We ran r2SCAN meta-GGA on phosphorus replacing selenium in ordered Mg0.5Zn0.5Se (R-3m, No. 166) (substitution level 1/26) and found that its substitution energy is 2.35 eV.
When bromine replacing sulfur (3-fold site) in Mo4AlS8 (I-4m2, No. 119) (substitution level 1/16) is calculated with PET-OMat-S (machine-learned potential), the substitution energy is 0.96 eV.
When tin replacing aluminum (site 3 of 4) in ordered AlSe0.75S0.25 (P3m1, No. 156) (substitution level 1/16) is calculated with PET-OMat-S+D3(BJ) (machine-learned potential), the substitution energy is 0.99 eV.
We ran SCAN on gold replacing lithium in LiSb (P4/mmm, No. 123) (substitution level 1/16) (remark: doubtful) and found that its substitution energy is 1.53 eV.
When boron replacing carbon (site 1 of 4) in HfTa4NbC6 (P2/m, No. 10) (substitution level 1/12) is calculated with GGA-PBEsol, the substitution energy is 0.04 eV.
When zirconium replacing yttrium in cubic Laves phase YAl2 (substitution level 1/8) is calculated with MACE-MPA-0 (machine-learned potential), the substitution energy is 0.23 eV.
We ran GGA-PBEsol on cobalt replacing copper in BaYCu2O5 (P4/mmm, No. 123) (substitution level 1/8) (remark: doubtful: it includes the strain energy of another functional's geometry) and found that its substitution energy is -1.49 eV.
We ran r²SCAN+D3(BJ)-ATM on molybdenum replacing niobium in LuNbSe4 (P-6m2, No. 187) (-1% (0001) epitaxial strain, dopant fraction 1/4) (remark: doubtful: it includes the strain energy of another functional's geometry) and found that its substitution energy is 0.87 eV.
When lanthanum replacing calcium in CaLi2 (I41/amd, No. 141) (substitution level 1/8) is calculated with PBEsol+D3(BJ) (remark: doubtful: it includes the strain energy of another functional's geometry), the substitution energy is 0.74 eV.
We ran MACE-MPA-0 (machine-learned potential) on tin replacing phosphorus (site 1 of 3) in ordered GaP0.75As0.25 (R3m, No. 160) (substitution level 1/12) and found that its substitution energy is 1.54 eV.
We ran GGA-PBE on tellurium replacing chlorine (site 2 of 2) in ordered LiCl0.75Br0.25 (Cmmm, No. 65) (substitution level 1/12) and found that its substitution energy is 3.92 eV.
We ran PET-MAD-S 1.6 (machine-learned potential) on zirconium replacing titanium (site 2 of 2) in Ti2IrPtSi4 (Pm, No. 6) (substitution level 1/8) and found that its substitution energy is -0.02 eV.
When nitrogen replacing oxygen (3-fold site) in ZrO2 (Pca21, No. 29) (substitution level 1/16) is calculated with GGA-PBEsol, the substitution energy is 5.29 eV.
When gallium replacing silicon in GeSiN2O (P21, No. 4) (substitution level 1/6) is calculated with r2SCAN meta-GGA (remark: doubtful: it includes the strain energy of another functional's geometry), the substitution energy is 4.44 eV.
When iron replacing copper (12-fold site) in cuprostibite (Cu2Sb) (substitution level 1/16) is calculated with PET-OMat-S (machine-learned potential), the substitution energy is 0.30 eV.
When bismuth replacing tin in ordered Sn0.25Si0.75C (P-43m, No. 215) (substitution level 1/8) is calculated with MACE-MPA-0 (machine-learned potential), the substitution energy is 2.49 eV.